Relaxed structures from a DFT study of interstitial C near the interface of SiO2 on 4H-SiC(1-100)

They can include metastable forms and reference structures, such as a clean host or a free molecule. Learned potentials proposed many of the starting structures, and made any amorphous part.

A periodic cell (C161H8O138Si224, net moment 2 μB), relaxed in HSE06:
531
Lattice="12.3112 10.0772 0 -12.3112 10.0772 0 -0.1149 0.7693 25.09" pbc="T T T"
Si 4.526 5.267 0.149
C 7.769 7.064 0.145
C 4.587 7.185 0.103
Si -4.682 5.153 0.198
C -4.541 7.055 0.206
C -7.702 7.174 0.162
C 1.496 7.176 0.242
H -9.273 10.016 0.183
H 3.043 10.025 0.185
Si -4.682 15.228 0.153
Si 4.53 15.341 0.185
C 1.495 17.25 0.248
Si 1.483 5.285 0.321
Si -1.55 15.204 0.328
Si 1.485 15.36 0.326
C -1.55 17.1 0.308
Si -1.557 5.129 0.369
C -1.56 7.019 0.377
Si 6.147 7.761 0.969
C -6.236 14.628 1.009
Si 3.031 2.777 1.125
C -3.155 4.53 1.145
Si -6.144 7.749 1.059
Si 9.242 7.748 1.119
Si -9.25 7.75 1.137
Si 3.065 7.754 1.127
Si -6.212 12.742 1.115
Si 3.03 12.853 1.133
C -3.15 14.594 1.088
C 6.079 14.643 1.064
Si -0.012 2.639 1.173
Si -3.121 2.686 1.242
C -0.004 4.525 1.188
C 3.042 4.672 1.183
Si -3.087 7.735 1.207
Si -0.023 7.749 1.191
C -9.265 9.619 1.206
C -6.145 9.627 1.161
C -3.106 9.625 1.185
C -0.069 9.628 1.207
C 3.05 9.622 1.207
C 6.17 9.646 1.153
C 9.196 9.646 1.179
Si -3.121 12.749 1.208
Si -0.013 12.717 1.169
Si 6.1 12.759 1.151
C -0.009 14.605 1.181
C 3.039 14.744 1.196
Si -0.032 17.824 1.182
C -0.075 19.704 1.206
C 1.535 2.079 2.039
Si -7.713 10.267 2.025
Si 4.6 10.27 2.028
C -4.674 12.102 2.021
C -7.754 12.169 2.001
C 1.533 12.157 2.04
C 4.555 12.169 2.014
C -1.564 2.07 2.085
Si -4.641 10.227 2.075
Si -10.808 10.263 2.051
Si -1.583 10.251 2.103
Si 1.506 10.264 2.052
Si 7.667 10.256 2.092
Si 10.724 10.253 2.105
C -1.567 12.148 2.075
C 7.637 12.15 2.08
C 6.111 7.091 2.722
Si 6.115 5.181 2.825
C -3.056 17.161 2.84
Si -6.197 5.207 2.884
Si -3.126 5.201 2.927
Si 3.056 5.247 2.948
C -6.159 7.104 2.86
C 3.068 7.134 2.924
Si -3.127 15.254 2.872
C -0.03 17.174 2.95
C 3.054 17.208 2.926
Si -0.02 5.193 2.957
C -3.096 7.096 2.958
C -0.015 7.093 2.951
Si -0.031 15.273 2.952
Si 3.047 15.321 2.957
Si 7.658 7.707 3.549
C -4.664 14.534 3.681
Si -1.567 2.695 3.845
Si 1.52 2.703 3.821
C -4.663 4.585 3.81
C -1.577 4.584 3.825
C 1.523 4.594 3.846
C 4.6 4.602 3.8
Si -7.706 7.744 3.786
Si -4.643 7.724 3.815
Si -1.555 7.723 3.841
Si 1.525 7.744 3.827
Si 4.631 7.745 3.775
C -10.809 9.632 3.829
C -7.715 9.63 3.806
C -4.639 9.61 3.844
C 1.507 9.632 3.83
C 4.604 9.633 3.81
Si -4.656 12.698 3.771
Si -7.732 12.781 3.794
Si -1.571 12.775 3.835
Si 1.515 12.781 3.822
Si 4.575 12.779 3.806
Si 7.655 12.775 3.841
C -1.589 14.668 3.815
C 1.51 14.671 3.847
C 4.588 14.671 3.813
Si -1.581 17.803 3.835
Si 1.511 17.821 3.827
C -1.568 9.611 3.858
C 7.67 9.58 3.856
C 10.736 9.613 3.862
Si -0.027 0.183 4.731
C -0.024 2.081 4.718
Si -6.186 10.248 4.706
Si -3.102 10.243 4.733
Si 6.123 10.25 4.724
Si -9.259 10.259 4.701
Si -0.027 10.26 4.726
Si 3.053 10.26 4.706
C -6.195 12.136 4.682
C -3.11 12.136 4.71
C 6.117 12.148 4.7
C 9.201 12.146 4.727
C -9.259 12.157 4.7
C -0.03 12.158 4.712
C 3.047 12.157 4.707
Si 9.211 10.243 4.752
C 7.621 6.733 5.038
Si -4.66 15.083 5.462
Si -4.65 5.223 5.591
Si -1.567 5.226 5.6
Si 1.52 5.232 5.618
Si 4.617 5.237 5.582
C -7.713 7.123 5.575
C -4.64 7.114 5.593
C -1.558 7.114 5.614
C 1.523 7.125 5.612
C 4.635 7.143 5.594
Si -1.598 15.312 5.597
Si 1.497 15.308 5.619
Si 4.587 15.305 5.587
C -1.588 17.212 5.633
C 1.508 17.202 5.612
C 7.693 7.455 6.187
Si -3.095 2.71 6.501
Si -0.021 2.723 6.488
C -3.101 4.598 6.485
C -0.031 4.608 6.498
C 3.069 4.606 6.492
Si -6.176 7.742 6.474
Si -3.1 7.741 6.492
Si -0.026 7.744 6.505
Si 3.063 7.752 6.492
C -9.26 9.631 6.48
C -6.177 9.628 6.48
C -3.096 9.627 6.504
C -0.03 9.631 6.5
C 3.043 9.643 6.49
C 6.092 9.718 6.529
Si -9.259 12.789 6.47
Si -6.19 12.759 6.458
Si -3.099 12.766 6.49
Si -0.041 12.791 6.483
Si 3.033 12.798 6.475
Si 6.121 12.786 6.468
C -6.185 14.644 6.462
C -3.117 14.657 6.475
C -0.056 14.684 6.497
C 3.045 14.685 6.496
C 6.119 14.672 6.468
Si -0.025 17.829 6.514
Si 3.06 17.82 6.484
C -0.021 19.72 6.511
C 9.265 9.722 6.557
Si 6.021 7.864 6.664
Si -2.966 17.944 6.692
C -7.723 12.149 7.327
C 4.572 12.192 7.341
C -1.538 2.127 7.414
C 1.507 2.089 7.359
Si -10.792 10.271 7.38
Si -7.72 10.257 7.355
Si -4.638 10.259 7.37
Si -1.559 10.265 7.396
Si 1.5 10.271 7.38
Si 4.557 10.313 7.386
Si 7.676 10.295 7.397
Si 10.791 10.323 7.431
C -4.646 12.151 7.351
C -1.56 12.163 7.396
C 1.49 12.167 7.36
C 7.666 12.179 7.366
C -6.165 7.121 8.244
Si -6.186 15.313 8.232
Si 6.123 15.308 8.236
Si -3.1 5.234 8.265
Si -0.046 5.235 8.284
Si 3.059 5.231 8.283
C -3.099 7.126 8.268
C -0.038 7.127 8.29
C 3.058 7.127 8.283
Si -3.104 15.321 8.261
Si -0.053 15.312 8.285
Si 3.052 15.309 8.284
C -0.031 17.206 8.304
C 3.065 17.202 8.272
C 6.094 7.127 8.363
C -3.043 17.213 8.395
Si 1.494 2.708 9.129
C -4.654 4.606 9.099
C 1.493 4.597 9.149
Si -7.686 7.738 9.143
Si -4.635 7.753 9.149
C -7.711 9.62 9.121
C -4.629 9.637 9.142
C 4.582 9.634 9.144
Si -7.716 12.788 9.077
Si -4.646 12.795 9.115
Si 1.482 12.785 9.129
Si 4.587 12.802 9.091
Si 7.665 12.799 9.13
C -4.654 14.689 9.096
Si -1.55 2.734 9.199
C -1.581 4.621 9.217
C 4.61 4.6 9.167
Si 4.584 7.746 9.213
Si -1.582 7.755 9.185
Si 1.507 7.753 9.159
Si 7.678 7.759 9.199
C -10.803 9.64 9.162
C -1.555 9.644 9.176
C 1.497 9.64 9.161
C 7.683 9.645 9.161
C 10.776 9.657 9.202
Si -1.56 12.798 9.185
C -1.584 14.689 9.212
C 1.487 14.675 9.151
C 4.607 14.686 9.172
Si 1.523 17.83 9.16
Si -1.538 17.841 9.262
C -9.254 12.131 9.911
C 3.046 12.137 9.915
Si -9.244 10.235 10.011
Si 3.049 10.242 10.024
Si -6.179 10.272 9.988
Si -3.095 10.283 10.042
Si 6.124 10.276 10.004
C -6.198 12.155 9.951
C -3.116 12.166 10.015
C 6.108 12.159 9.959
C 9.201 12.17 10.024
C -0.004 2.112 10.116
Si -0.027 10.279 10.088
Si 9.225 10.287 10.06
C -0.017 12.183 10.109
Si -0.008 20.364 10.103
Si -4.662 5.245 10.844
Si -4.662 15.322 10.847
Si 1.48 5.244 10.918
C -7.642 7.123 10.929
C -4.63 7.143 10.933
C 1.512 7.136 10.935
Si 1.483 15.322 10.919
C 1.524 17.213 10.938
Si 4.645 5.228 10.986
Si -1.595 5.269 11.021
C 4.645 7.123 10.982
C 7.681 7.143 10.973
C -1.603 7.161 10.993
Si -1.591 15.343 11.027
Si 4.65 15.308 10.98
C -1.579 17.238 11.05
Si -9.273 12.785 11.607
Si 3.032 12.787 11.61
C 3.03 4.595 11.743
Si -6.241 12.761 11.703
Si 6.068 12.763 11.71
C 3.035 14.674 11.739
C -3.192 4.575 11.783
Si 3.09 7.705 11.803
Si -6.133 7.816 11.826
Si -0.035 7.77 11.811
C -9.231 9.577 11.794
C 3.066 9.579 11.804
C -6.17 9.689 11.753
C -3.09 9.707 11.832
C 6.136 9.689 11.769
C 9.225 9.707 11.849
Si -3.102 12.772 11.786
Si 9.212 12.774 11.794
C -3.191 14.65 11.782
Si -0.01 17.849 11.842
Si 3.117 17.781 11.775
Si -0.008 2.764 11.928
C -0.048 4.659 11.926
Si -3.139 7.831 11.869
Si 6.169 7.815 11.856
C -0.022 9.635 11.885
Si -0.013 12.839 11.925
C -6.103 14.633 11.851
C 6.208 14.636 11.851
C -0.042 14.734 11.931
Si -3.132 17.906 11.901
C -0.008 19.715 11.899
Si -7.713 10.29 12.644
C -7.792 12.179 12.582
C -4.706 12.208 12.627
C 4.513 12.179 12.584
C 7.605 12.21 12.633
C -1.572 2.1 12.715
C 1.62 2.062 12.654
Si -10.732 10.236 12.695
Si 1.563 10.235 12.694
Si -4.662 10.342 12.662
Si 4.588 10.291 12.653
Si 7.649 10.344 12.675
C 1.613 12.139 12.654
C -1.577 12.174 12.71
Si -1.552 10.302 12.788
Si 10.768 10.306 12.799
O -3.617 4.954 13.135
O -3.617 15.029 13.134
O 3.286 17.005 13.225
O 3.238 6.929 13.253
O -0.076 7.107 13.31
O -0.031 17.188 13.341
Si 2.993 15.416 13.444
Si 2.971 5.334 13.451
O -5.926 7.515 13.453
O 6.376 7.523 13.483
O -3.342 7.578 13.498
Si -5.157 14.53 13.512
Si 7.155 14.533 13.512
O -3.342 17.66 13.53
Si 0.072 5.512 13.614
Si 0.095 15.587 13.623
H -1.64 2.491 13.739
H -1.649 12.564 13.733
O 2.13 2.532 13.934
O 2.123 12.612 13.934
O -4.994 12.919 13.866
O 7.314 12.923 13.869
H -7.669 9.841 14.05
H 4.626 9.843 14.059
Si -8.543 12.864 14.117
Si 3.763 12.863 14.118
O 1.547 5.232 14.193
O -10.568 9.735 14.226
O -4.702 9.737 14.177
O 1.72 9.732 14.225
O 7.607 9.745 14.192
O 1.574 15.316 14.194
O 3.995 4.411 14.319
Si -4.655 8.111 14.326
Si 7.651 8.119 14.347
O 4.008 14.485 14.313
O -1.494 9.839 14.361
O 10.827 9.846 14.371
O -5.674 5.128 14.849
O -0.935 5.102 14.806
O -5.681 15.198 14.849
O -0.913 15.168 14.809
O -8.105 12.17 15.481
O 4.195 12.169 15.483
O 2.788 7.756 15.748
Si 1.759 9.014 15.668
O 2.799 17.832 15.74
Si 1.77 19.091 15.667
O -4.656 7.833 15.918
O 7.648 7.838 15.936
Si -1.128 9.423 15.888
Si -1.122 19.499 15.897
O 0.234 8.539 15.96
O 0.245 18.622 15.963
O -1.284 3.098 16.441
Si -0.973 4.685 16.367
Si -0.969 14.766 16.374
Si -6.206 15.25 16.372
Si 6.11 15.245 16.371
O -7.229 6.419 16.451
O 5.072 6.42 16.453
O -1.293 13.184 16.462
O -2.355 8.685 16.601
O -2.35 18.753 16.601
Si -8.315 7.537 16.823
Si 3.986 7.538 16.829
O -10.016 10.104 16.757
O 2.285 10.109 16.752
O -0.804 10.707 16.791
O 11.504 10.699 16.812
Si -8.106 12.921 16.915
Si 4.201 12.923 16.915
O -6.825 13.877 16.959
O 5.486 13.872 16.952
O 2.956 3.851 17.098
O 0.454 4.927 17.132
O -2.179 5.443 17.105
O -7.674 9.032 17.083
O 4.625 9.034 17.089
O 2.957 13.935 17.101
O 0.453 15.009 17.147
O -2.18 15.538 17.09
O -4.881 5.269 17.245
Si -3.804 8.355 17.233
Si 8.512 8.359 17.241
O -4.885 15.36 17.242
Si -0.617 2.044 17.468
Si -0.614 12.118 17.47
O 0.932 2.425 17.712
Si -8.703 10.154 17.717
Si 3.594 10.158 17.716
O 0.934 12.504 17.708
Si 1.533 3.924 17.835
Si 1.535 14.002 17.842
O -8.114 11.651 17.924
O 4.187 11.653 17.925
Si -3.515 5.533 18.009
O -4.533 9.635 17.965
O 7.784 9.646 17.958
Si -3.514 15.614 18.001
O 3.254 7.116 18.216
O 3.265 17.192 18.21
O -3.638 7.142 18.328
O -3.634 17.222 18.336
O -1.284 2.17 18.925
O -1.271 12.217 18.933
O -3.434 14.437 19.13
O -3.444 4.373 19.157
O -9.092 9.601 19.19
O 3.194 9.608 19.187
O 1.806 4.332 19.371
O 1.811 14.397 19.38
Si -4.301 10.201 19.501
Si 8.022 10.213 19.492
Si -8.959 8.021 19.55
Si 3.337 8.03 19.552
O -2.732 9.79 19.641
O 9.596 9.806 19.611
O -4.432 11.861 19.771
O 7.883 11.869 19.778
O -7.484 7.763 20.141
O 4.819 7.785 20.134
Si -3.766 13.325 20.295
Si 8.547 13.331 20.316
O -0.591 18.258 20.336
O -0.609 8.18 20.353
Si -1.04 2.178 20.525
O 2.088 7.63 20.467
O -5.305 9.314 20.473
O 7.016 9.324 20.458
Si -1.04 12.249 20.534
O 2.1 17.698 20.458
Si -1.626 19.463 20.724
Si -1.643 9.381 20.757
Si 1.2 4.348 20.866
Si 1.205 14.419 20.876
O 0.182 3.104 21.012
O 0.4 5.754 21.047
O 11.535 10.737 21.031
O 0.183 13.176 21.021
O 0.407 15.828 21.048
O -2.418 2.797 21.094
Si 0.618 7.36 21.067
Si -6.201 8.062 21.069
Si 6.11 8.081 21.052
O -0.793 10.734 21.058
O -2.421 12.879 21.083
Si 0.63 17.434 21.059
O -5.372 6.676 21.25
O 6.93 6.689 21.228
O -4.551 14.261 21.401
O 7.771 14.255 21.44
O 2.419 4.139 21.944
O 9.693 8.963 21.915
O -2.626 8.958 21.958
O 2.428 14.218 21.954
Si -4.516 15.722 22.131
Si -4.515 5.64 22.172
O -3.066 16.482 22.311
O -3.073 6.411 22.363
O -6.832 8.325 22.527
O 5.485 8.369 22.506
O 0.624 7.896 22.578
O 0.645 17.976 22.566
Si -2.91 17.944 23.027
Si -2.932 7.874 23.081
O -9.374 8.968 23.137
O 2.922 8.994 23.096
Si 2.727 4.497 23.491
Si 2.74 14.576 23.502
Si 1.405 8.792 23.648
Si -7.836 8.912 23.622
Si 4.457 8.942 23.586
O 4.077 5.404 23.738
O -4.999 5.459 23.723
O -11.55 10.293 23.702
O 0.767 10.301 23.7
O -7.337 10.471 23.741
O 4.965 10.5 23.741
O -4.995 15.536 23.68
Si 1.408 18.863 23.655
O 4.092 15.481 23.767
O 1.448 5.41 23.915
O -4.304 8.22 23.924
O 8.032 8.221 23.867
O -1.809 10.92 23.905
O 10.492 10.937 23.907
O -4.659 10.95 23.874
O 7.647 10.978 23.87
O 1.46 15.491 23.919
H -1.623 5.478 24.05
H -1.584 15.547 24.012
O -1.621 18.155 23.992
O -1.661 8.096 24.064
Si -0.331 1.028 24.581
O 2.849 3.256 24.57
Si -0.327 11.105 24.581
Si -6.136 11.168 24.558
Si 6.17 11.198 24.558
Si -3.234 11.255 24.609
Si 9.069 11.286 24.611
O 2.856 13.333 24.578
O -6.364 12.773 24.733
O -0.096 2.643 24.785
O -0.094 12.721 24.782
O 5.961 12.804 24.758
O -3.212 12.875 24.802
O 9.083 12.904 24.828
